Computed values

With HSE06, we obtain for As on Ga's site next to interstitial H in zinc-blende GaAs (F-43m) (charge 0, spin 1/2, about C3v symmetry, nucleus: As with 1 H at 1.56 Å and 3 As at 2.52 Å, part of the defect, 2.52 Å from the atom with the most spin) (remark: this charge is never the stable one) a quadrupole coupling eQVzz/h of ⁷⁵As of -73.9 MHz, a field-gradient asymmetry η of 0.00, a net spin on the atom (in its Voronoi cell) of 0.084 electrons, a net s spin on the atom (in its PAW sphere) of 0.106 electrons and a net p spin on the atom (in its PAW sphere) of -0.009 electrons.